vdW-DF2 predicts that the Ba-Ca-Pd compound BaCa₃Pd in P6₃/mmc (remark: doubtful) has a density of states within about 0.2 eV of the Fermi level of 0.866 states/eV per atom. PBEsol gives the (1 0 0) surface of Ca-Au-Al compound CaAuAl in P4/nmm (6.4 Å film) a density of states within about 0.2 eV of the Fermi level of 0.733 states/eV per atom. PBEsol gives the (112̄0) surface of Zr-Zn-Ga-Al compound Zr₂Zn₂GaAl in P6̄m2 (8.5 Å film) a density of states within about 0.2 eV of the Fermi level of 0.627 states/eV per atom. TM gives the (1 0 0) surface of Sc-Pt-In compound ScPtIn₂ in I4/mmm (11.2 Å film) a density of states within about 0.2 eV of the Fermi level of 0.560 states/eV per atom. r2SCAN gives a (100)-oriented slab of V-Mn-Pd compound V₂MnPd₈ (about 13 Å thick (on the ordered crystal's own axes), with Ag for the outermost Pd) a density of states within about 0.2 eV of the Fermi level of 0.649 states/eV per atom, a spin polarisation near the Fermi level of 38.60 % and a largest spin moment on one atom of 4.316 μB. HSE06 predicts that the (0 0 1) surface of Nb-W compound NbW in P4/nmm (6.5 Å film) has a density of states within about 0.2 eV of the Fermi level of 1.154 states/eV per atom. LDA gives the (100) surface of Zr2Ti3Ge4 in P21/c (13.0 Å film) a density of states within about 0.2 eV of the Fermi level of 0.774 states/eV per atom. OFR2 gives the Ca-Hf-Ni compound CaHfNi₂ in P4/mmm a density of states within about 0.2 eV of the Fermi level of 0.618 states/eV per atom and a mean Fermi velocity of 4.333 10⁵ m/s. PBEsol gives an Y₄SeS₂(112̄0) slab in R3̄m (3.8 Å film) a density of states within about 0.2 eV of the Fermi level of 1.040 states/eV per atom. v2-sregTM predicts that the (0001) surface of Rh-Ni compound RhNi₃ in P6₃/mmc (8.2 Å film) (remark: doubtful) has a density of states within about 0.2 eV of the Fermi level of 1.295 states/eV per atom. PBEsol predicts that a (100)-oriented slab of Ba-Pt-Ga compound BaPt₂Ga₂ (about 9 Å thick, with Sn for the outermost Ga) has a density of states within about 0.2 eV of the Fermi level of 0.589 states/eV per atom. r²SCAN+rVV10 gives the (0 0 1) surface of Ca-Ni-Ga compound CaNiGa₂ in Cmcm (6.9 Å film) (remark: doubtful) a density of states within about 0.2 eV of the Fermi level of 0.459 states/eV per atom.